First-principles data

Crystal & Space group & Method & Result \\
\hline
NaTiVS$_4$ & Cm & r2SCAN meta-GGA & stiffness matrix element C$_{44}$ 39.9 GPa; stiffness matrix element C$_{55}$ 10.8 GPa; stiffness matrix element C$_{66}$ 12.5 GPa; stiffness matrix element C$_{15}$ 1.7 GPa; stiffness matrix element C$_{25}$ -0.7 GPa; stiffness matrix element C$_{35}$ -13.2 GPa \\
Zr$_3$NbMn$_8$ & Cm & r2SCAN meta-GGA & stiffness matrix element C$_{11}$ 185 GPa; stiffness matrix element C$_{12}$ 24.7 GPa; stiffness matrix element C$_{13}$ 39.5 GPa; stiffness matrix element C$_{22}$ 203 GPa; stiffness matrix element C$_{23}$ 13.6 GPa; stiffness matrix element C$_{33}$ 193 GPa \\
ZrNiH & Cmcm & r2SCAN meta-GGA & stiffness matrix element C$_{44}$ 75.2 GPa; stiffness matrix element C$_{55}$ 76.5 GPa; stiffness matrix element C$_{66}$ 13.2 GPa \\
barium erbium niobate & Fm$\bar{3}$m & r2SCAN meta-GGA & stiffness matrix element C$_{11}$ 307 GPa; stiffness matrix element C$_{12}$ 77.4 GPa; stiffness matrix element C$_{44}$ 77.8 GPa \\
NiRu$_4$Al$_5$ & P4/mmm & r2SCAN meta-GGA & stiffness matrix element C$_{11}$ 327 GPa; stiffness matrix element C$_{12}$ 155 GPa; stiffness matrix element C$_{13}$ 146 GPa; stiffness matrix element C$_{33}$ 346 GPa; stiffness matrix element C$_{44}$ 126 GPa; stiffness matrix element C$_{66}$ 140 GPa \\
AgAu$_3$Zn$_4$ & R$\bar{3}$m & r2SCAN meta-GGA & stiffness matrix element C$_{11}$ 184 GPa; stiffness matrix element C$_{12}$ 107 GPa; stiffness matrix element C$_{13}$ 87.7 GPa; stiffness matrix element C$_{33}$ 198 GPa; stiffness matrix element C$_{44}$ 20.0 GPa; stiffness matrix element C$_{14}$ -21.6 GPa \\
Hf$_2$Co$_{12}$Si$_7$ & P$\bar{6}$ & r2SCAN meta-GGA & stiffness matrix element C$_{11}$ 329 GPa; stiffness matrix element C$_{12}$ 170 GPa; stiffness matrix element C$_{13}$ 154 GPa; stiffness matrix element C$_{33}$ 314 GPa; stiffness matrix element C$_{44}$ 133 GPa \\
NbWPd & P4/nmm & r2SCAN meta-GGA & stiffness matrix element C$_{11}$ 338 GPa; stiffness matrix element C$_{12}$ 207 GPa; stiffness matrix element C$_{13}$ 177 GPa; stiffness matrix element C$_{33}$ 315 GPa; stiffness matrix element C$_{44}$ 93.2 GPa; stiffness matrix element C$_{66}$ 103 GPa \\